DFT results

Compound  Symmetry  Case  Theory  Remark  Result
N on O's site in amorphous InGaZnO4  -  at an O site originally bonded to Ga at 1.81 Å, Zn at 2.00 Å, In at 2.10 Å, Fermi level at the conduction band minimum, against ½N2 and ½O2  DD-PBE0  a learned potential made the glass; not checked against measurements, and a related check on crystals missed; one site in one model  formation energy (charge +1) 5.91 eV; formation energy (charge -1) 3.72 eV
gaseous Nb(NH2)  -  name: amidoniobium  PBE0-D3(BJ)//ωB97X-D3(BJ)  not checked against measurements  vertical ionization energy 6.66 eV; adiabatic ionization energy 6.63 eV; vertical electron affinity 0.37 eV; adiabatic electron affinity 0.39 eV; anion vertical detachment energy 0.40 eV
the gas-phase reaction Al(CH2CHCH2)(CH3)2 → Al(CH3) + CH3CH2CHCH2  -  -  ωB97M(2)//PBE0-D3(BJ)  not checked against measurements  reaction enthalpy at 298 K 155.2 kJ/mol
organosilicate glass (SiCOH) with 25% of its bridges as Si-CH2-Si (Si32C16O48H32 model)  -  reaction Si-C + NH3 → Si-NH2 + H-C of one molecule with one Si-C bond, lowest found in a search over such bonds  rev-vdW-DF2 on r²SCAN+rVV10 geometries  the same calculation in r2SCAN+rVV10 missed its lab check on reaction energies; the glass is a bond-switching model  reaction energy (from the free gas and the empty glass, negative if favourable) -0.58 eV
non-crystalline SiO2 with 4.1 surface OH groups per square nanometer  -  reaction AlMe3 → AlC2H6* + CH3* (AlMe3 = trimethylaluminium), 1.45 nm² cell  optB88-vdW//r²SCAN+rVV10  not checked against measurements; one patch of a glass that a learned potential made; the slab has a lower form  reaction energy (from the separated reactants to the adsorbed products) -2.67 eV
perovskite SrTiO3 with 5 Sn for Ti in 8 formula units  -  one quasi-random cell, stress-free, space group P1, pseudocubic axes a ≤ b ≤ c  LDA  not checked against measurements; omits the quantum motion that keeps real SrTiO3 non-polar; includes local shifts around the defects  mean polar displacement of Ti along a 0.047 Å; mean polar displacement of Ti along b 0.045 Å; mean polar displacement of Ti along c 0.000 Å
In_2 on β-Mo2N-structured tetragonal W2N(001), bare surface  -  lowest form found, unreacted with the surface  r²SCAN+rVV10  this method missed its lab check; the slab's magnetism may be an artefact; the surface is metastable, as it has a lower form  binding energy per atom against isolated adatoms (positive if bound) -0.11 eV; energy to detach one atom as an isolated adatom -0.22 eV; binding energy per atom against free atoms (positive if bound) 3.40 eV
non-crystalline Al2O3 with 7.2 surface OH groups per square nanometer  -  inhibitor layer of hexanethiol (bound by HexSH + OH* → C6H13S* + H2O), 1.11 nm² cell  optB88-vdW//r²SCAN+rVV10  r2SCAN+rVV10 missed its lab check on layers' densities and losses; one patch of a glass that a learned potential made; the slab has a lower form  reaction energy per added molecule (from 0 to 0.9 per nm²) -0.30 eV; reaction energy per added molecule (from 0.9 to 1.8 per nm²) -0.20 eV; reaction energy per added molecule (from 1.8 to 2.7 per nm²) -0.22 eV; reaction energy per added molecule (from 2.7 to 3.6 per nm²) -0.18 eV; reaction energy per added molecule (from 3.6 to 4.5 per nm²) -0.37 eV; reaction energy per added molecule (from 4.5 to 5.4 per nm²) 0.67 eV
ferroelectric ZrO2 (space group Pca2_1) doped with lanthanum at 12.5% of the cation sites in clusters of neighboring atoms and compensated by vacancies at 3.12% of the oxygen sites  -  stress-free, Zr28La4O62 cell  r2SCAN  not checked against measurements; the polar phase is strongly distorted; uncertain, as one strain is very soft  Hill bulk modulus 131 GPa; Hill shear modulus 42 GPa
3C-SiC:P (F-43m, 1.56% of C sites, [P] = 7.6×10²⁰ cm⁻³)  -  periodic array of neutral dopants, at the undoped r2SCAN lattice, no spin-orbit coupling  HSE06 on r²SCAN geometries  not checked against measurements  Fermi level above the conduction band edge 0.417 eV
reaction Co(acac)3(g) + 1/3 Si3H8(g) → CoSi(s) + 9/4 CH3CHCHC(CH3)O(g) + 15/4 CO(g) + 17/6 H2(g)  -  acac: acetylacetonate  ωB97M-V with measured sublimation enthalpies and rev-vdW-DF2's formation energy of the solid  this method missed its lab check  reaction enthalpy at 298 K 2.71 eV
platinum dialuminide  Fm-3m  fluorite-type structure, in tension along [111], other stresses relaxed  r2SCAN  -  strain energy (at 15% tensile strain) 121.5 meV/atom